Computed values

We ran B2GP-PLYP-D3(BJ)//ωB97X-D3(BJ) on the gas-phase dissociation As(NEt2)2(OH) → As(NEt2)(OH) + NEt2 (remark: not checked against measurements) and found that its BDE(0 K) is 2.52 eV.
When the complex formed by hafnium-site tantalum and hafnium-site lanthanum (Ta_Hf–La_Hf) in ferroelectric orthorhombic hafnium oxide (charge -3, spin 1/2, about C1 symmetry, nucleus: O with 1 Ta at 2.05 Å, 2 Hf at 2.07 Å and 1 La at 2.57 Å, 2.05 Å from the atom with the most spin) is calculated with r²SCAN on HSE06 geometries (remark: the electron may be partly the host's own; the sign means little, as η is near 1), the ¹⁷O C_Q is -1.29 MHz.
When one impact of a neutral 25 eV H atom on p(2×2)-reconstructed clean Si(100) with buckled dimers (normal impact, in-plane distance from the aim point 1.79 Å for outermost-layer Si and 0.84 Å for Si at depth 1.4 Å, sample at 0 K, depths referenced to the topmost host atom, negative outward) is calculated with r²SCAN molecular dynamics (remark: the pseudopotentials make the closest collision's repulsion too low; one trajectory, not a mean), the instantaneous slab kinetic energy (t = 0.1 fs) is 0.00 eV, the instantaneous slab kinetic energy (t = 1 fs) is 0.00 eV, the instantaneous slab kinetic energy (t = 1.9 fs) is 0.00 eV, the instantaneous slab kinetic energy (t = 2.8 fs) is 0.00 eV, the instantaneous slab kinetic energy (t = 3.7 fs) is 0.00 eV and the instantaneous slab kinetic energy (t = 4.6 fs) is 0.01 eV.
When a C atom (in a molecule with no bond to the surface; bonded to 3 H and N; one of 2 alike) of intact adsorbed 1,3-dimethylimidazol-2-ylidene on α-cristobalite SiO2(101) with OSiMe3 and OH coverages of 2.4 and 2.4 nm⁻² (coverage 0.61 × 10¹⁴ cm⁻²) is calculated with PBEsol ΔSCF on r²SCAN+rVV10 geometries (remark: not checked against measurements; one of several forms of this termination), the core-level C 1s binding-energy shift (relative to C bonded to 3 H and N in gaseous IMe) is -0.62 eV.
When the reaction N(surface) + 3/2 F2(g) → 3 F(surface) + 1/2 N2(g) on GaN(10-10), with one F on each top Ga and one H on each top N, after replacing 1.0 N per nm² by 3 F each (0.99 nm² cell) is calculated with RPBE//r²SCAN+rVV10 (remark: not checked against measurements; a rebuilt layer, which a real surface needn't reach), the avg. reaction energy, zero to current coverage is -7.59 eV.
When the reaction Ca* + 2 F* + Ga(NMe2)3(g) → Ca vacancy + CaF(NMe2)(g) + GaF(NMe2)2(g) at a top Ca atom (originally bonded to 7 F) on CaF2(111) surface (1.52 nm² slab cell) is calculated with rev-vdW-DF2//r²SCAN+rVV10 (remark: r2SCAN+rVV10 missed its lab check on which materials etch), the overall reaction energy per removed atom is 6.85 eV.
We ran harmonic transition-state theory on optB88-vdW//rev-vdW-DF2 on the reaction Ru(CH2CHCHCH2)(PhEt)* → Ru(CH2CHCHCH2)* + PhEt* on Ru(0001) precovered with 7.5 CO per nm² (1.59 nm² cell, PhEt: ethylbenzene) (remark: the same calculation in rev-vdW-DF2 missed its lab check on clean surfaces' barriers; an adsorbate's ring lies on the surface, and has nearly left its metal; an adsorbed state may be short-lived; may be too fast, as any rise to the separated fragments isn't counted) and found that its log10 of the forward rate constant in s⁻¹ at 200 °C is 7.6, its log10 of the forward rate constant in s⁻¹ at 300 °C is 8.7 and its log10 of the forward rate constant in s⁻¹ at 400 °C is 9.4.
When a Zn atom (bonded to 4 O; 3.34 Å from the defect) at an O vacancy holding one H (charge +1; as H on metal; the missing O was bonded to 2 Ga and 1 Zn; nearest metals Ga at 1.7 Å, Zn at 2.0 Å, Ga at 2.9 Å, Zn at 3.1 Å and Ga at 3.4 Å) in a-GaZnO (Ga:Zn = 1:5) is calculated with r2SCAN (remark: such values missed their lab check; a learned potential made the glass), the QCC C_Q for Zn-67 is -19.4 MHz and the electric-field-gradient (EFG) asymmetry η is 0.86.